Compound & Space group & System & Functional & Remark & Result \\
\hline
Pt$_5$Rh$_3$ & I4/mmm, No. 139 & - & DFT (PBEsol) & - & bulk modulus 291 GPa \\
TiZrNTe2 & R3m & - & PBE+D3(BJ) & - & formation energy -1.1 eV/atom \\
Ge$_4$TeSe$_3$ & - & nanosheet & SCAN & doubtful: it includes the strain energy of another functional's geometry & energy of mixing from GeSe and GeTe as such sheets 7.936 meV/atom \\
Mo2SeSTe2 & - & sheet & DFT (LDA) & - & electron effective mass 0.76 m_e \\
AgCuF$_4$ & P2$_1$/c, No. 14 & nanosheet, number of layers: 2 & PBE+D3(BJ) & - & ionization potential 6.9 eV \\
BC2As & Pmm2 & neutral B vacancy, under +1% of biaxial strain in the (100) plane, 32-atom cell & DFT (PBEsol) & - & density of states within about 0.4 eV of the Fermi level 0.114 states/eV per atom \\
(100)-oriented CrMn$_2$Se$_3$ surface & Immm, No. 71 & film thickness 3.7 Å & DFT (PBEsol) & - & magnetic moment 2.3 μB/atom \\
Au$_4$BrCl$_3$ & Imm2, No. 44 & - & DFT (PBEsol) & - & volume 25 Å³/atom \\
Sn2CGe & R3m & - & DFT (PBE) & - & lattice constant a 3.960 Å; lattice constant c 20.09 Å; density 5.881 g/cm³; mean distance to the nearest neighbour 2.344 Å; shortest distance between two atoms 2.219 Å \\
CuNi$_5$O$_8$ & F$\bar{4}$3m, No. 216 & - & DFT (PBEsol) & - & density of states within about 0.4 eV of the Fermi level 0.573 states/eV per atom; energy of mixing from Ni3O4 and Cu3O4 in the Fd-3m structure -50.80 meV/atom \\
SnGe$_4$Si & P3m1, No. 156 & - & DFT (PBEsol) & - & elastic constant C44 37.18 GPa; Poisson's ratio (Hill average) 0.245; Vickers hardness (empirical estimate) 6.047 GPa; longitudinal speed of sound in a polycrystal 4.876 km/s; transverse speed of sound in a polycrystal 2.833 km/s; elastic Debye temperature 323.3 K \\
rutile SnO$_2$ & P4$_2$/mnm, No. 136 & neutral tin vacancy (VSn), tin-rich, 24 atoms/cell & DFT (PBEsol) & doubtful: the run may have ended in a false, metastable or unconverged electronic or spin state & formation energy 12.7 eV \\